Calculated properties

formula	case	functional	remark	change in adsorption energy relative to the clean surface (positive = weaker binding) [eV]
N$_{2}$H$_{4}$/Ir(211) with 1.6 acac nm⁻² preadsorbed	1.82 nm² cell, acac: acetylacetonate	rev-vdW-DF2	this method missed its lab check on clean surfaces; the layer rearranges into a higher form than its reference, and a lower one may exist; the layer has a lower arrangement that the search missed; the search may have missed a lower arrangement of the layer; the clean surface's cell may differ in width	-0.06
MoO$_{2}$Br$_{2}$ on tetragonal MoSi$_{2}$(112), Si-terminated, precovered with N(CH$_{3}$)$_{2}$ (4.0 nm⁻²)	1.24 nm² cell	optB88-vdW//rev-vdW-DF2	the same calculation in rev-vdW-DF2 missed its lab check on clean surfaces; the surface itself rearranges; an adsorbed state may be short-lived	0.38
SiH$_{3}$SiHSiH$_{3}$ on Si-terminated Mo$_{3}$Si(110) with 8.9 preadsorbed Si atoms per nm²	1.35 nm² cell	rev-vdW-DF2	this method missed its lab check on clean surfaces; an adsorbate has partly split	1.10
CH3CH(CH3)OH adsorbed on Ru(0001) precovered with 2.5 acac per nm²	1.59 nm² cell, acac: acetylacetonate	optB88-vdW//rev-vdW-DF2	the same calculation in rev-vdW-DF2 missed its lab check on clean surfaces; the clean surface's cell may differ in width	-0.16
adsorbed SiH$_{2}$Cl on Me-amd-precovered (3.2 nm⁻²) Co/Si-terminated CoSi(100)	1.56 nm² cell, Me-amd: N,N'-dimethylacetamidinate	optB88-vdW//rev-vdW-DF2	the same calculation in rev-vdW-DF2 missed its lab check on clean surfaces; the layer has a lower arrangement that the search missed; the clean surface's cell may differ in width	0.50
further O atom added to Mo(321) with an existing O coverage of 7.8 atoms nm⁻²	1.67 nm² cell	RPBE//rev-vdW-DF2	the same calculation in rev-vdW-DF2 missed its lab check on clean surfaces; the layer rearranges into a higher form than its reference, and a lower one may exist; the clean surface's cell may differ in width	0.44
RhF$_{6}$ adsorbed on the Rh(111) surface precovered with 15.9 × 10^14 Zn atoms/cm²	1.01 nm² cell	RPBE//rev-vdW-DF2	the same calculation in rev-vdW-DF2 missed its lab check on clean surfaces; it may split as it lands; it binds differently on the clean surface	-0.82
SiH3N(CH3)2 adsorbed on Ni/Si-terminated NiSi(111) precovered with 1.9 (EtCp) per nm²	1.54 nm² cell	optB88-vdW//rev-vdW-DF2	the same calculation in rev-vdW-DF2 missed its lab check on clean surfaces; an adsorbed state may be short-lived; it may split as it lands; the clean surface's cell may differ in width	0.38
Si$_{3}$H$_{8}$ adsorbed on a MnP-type RhSi(011) slab (axes b < a < c), Si-terminated and precovered with 7.6 Cl per nm²	1.58 nm² cell	r2SCAN+rVV10//rev-vdW-DF2	the same calculation in rev-vdW-DF2 missed its lab check on clean surfaces; an adsorbed state may be short-lived; it may split as it lands; it binds differently on the clean surface	0.98
NiCp(NO) adsorbed on Si-terminated NiSi2(111) precovered with 7.8 Cl per nm²	1.15 nm² cell	r2SCAN+rVV10//rev-vdW-DF2	the same calculation in rev-vdW-DF2 missed its lab check on clean surfaces; an adsorbed state may be short-lived; it binds differently on the clean surface	1.47
H2 adsorbed on Al/Sc-terminated Al3Sc(111) precovered with 6.0 I per nm²	1.16 nm² cell	optB88-vdW//rev-vdW-DF2	the same calculation in rev-vdW-DF2 missed its lab check on clean surfaces; it binds differently on the clean surface	0.20
SiH$_{3}$Cl/Si-terminated TaSi$_{2}$(10-12) with an Cl precoverage of 9.2 nm⁻²	1.53 nm² cell	r2SCAN+rVV10//rev-vdW-DF2	the same calculation in rev-vdW-DF2 missed its lab check on clean surfaces; the surface itself rearranges; the layer rearranges into a lower form than its reference; it may split as it lands; may include a further rebuilding of the surface; the layer is metastable; it binds differently on the clean surface	0.79
CH3 adsorbed on Al-terminated RuAl(100) precovered with 1.9 chd per nm²	1.61 nm² cell, chd: 1,3-cyclohexadiene	RPBE//rev-vdW-DF2	the same calculation in rev-vdW-DF2 missed its lab check on clean surfaces; the clean surface's cell may differ in width	0.06
AlCl3 adsorbed on Al-terminated γ-TiAl(110) precovered with 4.4 N(CH3)2 per nm²	1.37 nm² cell	rev-vdW-DF2	this method missed its lab check on clean surfaces; the surface itself rearranges; the layer rearranges into a higher form than its reference, and a lower one may exist; it binds differently on the clean surface	1.04